PBEsol gives a neutral missing Ni atom (VNi) (next to 6 Fe, 2 Mn, 3 Ni and 1 Pd) in monoclinic Ni$_5$PdFe$_4$Mn$_2$ (P2/m, no. 10) (24-atom host supercell) a mean outward shift of the defect site's first shell of neighbours of -0.014 Å and a largest shift of a host atom of 0.030 Å.
r²SCAN gives a neutral As-on-Sb antisite (site 1 of 3) in In5Ga3As5Sb3 (Cm) (48-atom cell) a mean outward shift of the defect site's first shell of neighbours of -0.149 Å and a largest shift of a host atom of 0.155 Å.
r²SCAN predicts that a neutral missing Ti atom (VTi) in orthorhombic TiGeO$_4$ (Pmc2$_1$, no. 26) (24-atom host supercell) has a mean outward shift of the defect site's first shell of neighbours of -0.122 Å and a largest shift of a host atom of 1.424 Å.
r²SCAN predicts that a neutral missing H atom (VH) (6-fold site) in rhombohedral La$_2$PoH$_4$ (R-3m, no. 166) (49-atom host supercell) has a mean outward shift of the defect site's first shell of neighbours of -0.005 Å and a largest shift of a host atom of 0.056 Å.
r²SCAN predicts that a neutral missing Ba atom (VBa) (19-fold site) in rhombohedral barium cobaltite (R-3m, no. 166) (30-atom host supercell) has a mean outward shift of the defect site's first shell of neighbours of 0.001 Å and a largest shift of a host atom of 0.248 Å.
r²SCAN gives a neutral missing Ag atom (VAg) in monoclinic AgRb$_2$Cl$_7$ (C2/m, no. 12) (40-atom host supercell) a mean outward shift of the defect site's first shell of neighbours of -0.013 Å and a largest shift of a host atom of 1.467 Å.
r²SCAN predicts that a neutral Mg antisite on the W site (MgW) in tetragonal Pd$_6$WMg (P4/mmm, no. 123) (32-atom host supercell) has a mean outward shift of the defect site's first shell of neighbours of 0.048 Å and a largest shift of a host atom of 0.050 Å.
r²SCAN gives a neutral La-on-Cu antisite (4-fold site) in LaCu7O12 (Im-3) (40-atom cell) a mean outward shift of the defect site's first shell of neighbours of 0.386 Å and a largest shift of a host atom of 0.389 Å.
r²SCAN predicts that a neutral missing Zn atom (VZn) in tetragonal ordered Mg$_{2.5}$Zn$_{0.5}$Ag$_2$ (P4/mmm, no. 123) (40-atom host supercell) has a mean outward shift of the defect site's first shell of neighbours of -0.026 Å and a largest shift of a host atom of 0.110 Å.
r²SCAN gives a neutral Pd antisite on the Sr site (PdSr) in cubic InPd$_4$Sr (F-43m, no. 216) (24-atom host supercell) a mean outward shift of the defect site's first shell of neighbours of -0.146 Å and a largest shift of a host atom of 0.518 Å.
r²SCAN predicts that a neutral missing N atom (VN) (site 1 of 3) in trigonal Al$_4$N$_3$P (P3m1, no. 156) (32-atom host supercell) has a mean outward shift of the defect site's first shell of neighbours of -0.048 Å and a largest shift of a host atom of 0.216 Å.
r²SCAN gives a neutral missing Ca atom (VCa) in orthorhombic AlCaB$_3$O$_7$ (Cmme, no. 67) (48-atom host supercell) a mean outward shift of the defect site's first shell of neighbours of 0.101 Å and a largest shift of a host atom of 0.198 Å.
r²SCAN gives a neutral In vacancy (site 2 of 2) in TiPt12In3 (P4/mmm) (32-atom cell) a mean outward shift of the defect site's first shell of neighbours of -0.061 Å and a largest shift of a host atom of 0.124 Å.
r²SCAN predicts that a neutral Pd vacancy (site 5 of 5) in ZrPd14In (P4/mmm) (32-atom cell) has a mean outward shift of the defect site's first shell of neighbours of -0.041 Å and a largest shift of a host atom of 0.068 Å.
r²SCAN predicts that a neutral Al vacancy in Pd3Al (P4/mbm) (32-atom cell) has a mean outward shift of the defect site's first shell of neighbours of -0.030 Å and a largest shift of a host atom of 0.108 Å.
r²SCAN gives a neutral missing Cu atom (VCu) in triclinic CuGeF$_6$ (P-1, no. 2) (32-atom host supercell) a mean outward shift of the defect site's first shell of neighbours of 0.064 Å and a largest shift of a host atom of 0.285 Å.
r²SCAN predicts that a neutral Rh antisite on the Zn site (RhZn) (site 3 of 3) in trigonal Zn$_2$Rh$_3$Zr (P-3m1, no. 164) (36-atom host supercell) has a mean outward shift of the defect site's first shell of neighbours of 0.006 Å and a largest shift of a host atom of 0.233 Å.
r²SCAN predicts that a neutral missing La atom (VLa) in monoclinic lanthanum phosphate (24-atom host supercell) has a mean outward shift of the defect site's first shell of neighbours of 0.141 Å and a largest shift of a host atom of 0.420 Å.
r²SCAN gives a neutral K-on-Rb antisite defect in AgKRbP (P2$_{1}$/m) (32-atom simulation cell) a mean outward shift of the defect site's first shell of neighbours of -0.018 Å and a largest shift of a host atom of 0.088 Å.
r²SCAN gives a neutral S vacancy in Ti6CoS2 (P31m) (27-atom cell) a mean outward shift of the defect site's first shell of neighbours of 0.045 Å and a largest shift of a host atom of 0.116 Å.
r²SCAN+D3(BJ) gives a neutral Cl antisite on the Pb site (ClPb) in trigonal PbLa$_2$Cl$_2$ (P-3m1, no. 164) (30-atom host supercell) a mean outward shift of the defect site's first shell of neighbours of 0.275 Å and a largest shift of a host atom of 0.301 Å.
r²SCAN gives a neutral Y-on-Sn antisite in La3Y2Sn3 (P63/mcm) (32-atom cell) a mean outward shift of the defect site's first shell of neighbours of 0.002 Å and a largest shift of a host atom of 0.260 Å.
r²SCAN gives a neutral Pd antisite on the Au site (PdAu) (site 2 of 2) in hexagonal SnAu$_6$Pd (P-6m2, no. 187) (24-atom host supercell) a mean outward shift of the defect site's first shell of neighbours of -0.023 Å and a largest shift of a host atom of 0.101 Å.
PBEsol predicts that a neutral missing In atom (VIn) (site 3 of 3) in monoclinic Bi$_4$Sn$_2$In$_5$ (P2/m, no. 10) (33-atom host supercell) has a mean outward shift of the defect site's first shell of neighbours of -0.087 Å and a largest shift of a host atom of 0.307 Å.
r²SCAN gives a neutral Cu antisite on the Si site (CuSi) in tetragonal Cu$_2$Zr$_2$GeSiSb$_2$ (P-4m2, no. 115) (32-atom host supercell) a mean outward shift of the defect site's first shell of neighbours of 0.012 Å and a largest shift of a host atom of 0.071 Å.
r²SCAN gives a neutral missing O atom (Va$_{\mathrm{O}}$) (site 3 of 4) in tetragonal V$_5$Cs$_2$O$_{13}$ (I4mm, no. 107) (40-atom host supercell) a mean outward shift of the defect site's first shell of neighbours of 0.291 Å and a largest shift of a host atom of 0.358 Å.
r²SCAN predicts that a neutral Rh antisite on the Ir site (RhIr) in tetragonal Rh$_9$IrTi$_2$ (P4/mmm, no. 123) (48-atom host supercell) has a mean outward shift of the defect site's first shell of neighbours of 0.005 Å and a largest shift of a host atom of 0.013 Å.
r²SCAN predicts that a neutral N antisite on the Sc site (NSc) (next to 3 C) in trigonal Ga$_2$Sc$_4$CN (P-3m1, no. 164) (32-atom host supercell) has a mean outward shift of the defect site's first shell of neighbours of -0.237 Å and a largest shift of a host atom of 0.278 Å.
r²SCAN predicts that a neutral Mg-on-Pt antisite in SrMg2PtIn (I4mm) (25-atom cell) has a mean outward shift of the defect site's first shell of neighbours of 0.198 Å and a largest shift of a host atom of 0.217 Å.
r²SCAN gives a neutral missing In atom (VIn) in orthorhombic AlInBSb$_3$ (Imm2, no. 44) (30-atom host supercell) a mean outward shift of the defect site's first shell of neighbours of -0.370 Å and a largest shift of a host atom of 0.510 Å.
PBEsol gives a neutral Cr vacancy (site 1 of 2) in SrYCr2O8 (I-4m2) (36-atom cell) a mean outward shift of the defect site's first shell of neighbours of 0.205 Å and a largest shift of a host atom of 1.101 Å.
r²SCAN+rVV10 predicts that a neutral missing Mo atom (VMo) (next to 3 S and 3 Se) in orthorhombic Mo$_2$SSe$_2$Te (Pmn2$_1$, no. 31) (24-atom host supercell) has a mean outward shift of the defect site's first shell of neighbours of 0.079 Å and a largest shift of a host atom of 0.507 Å.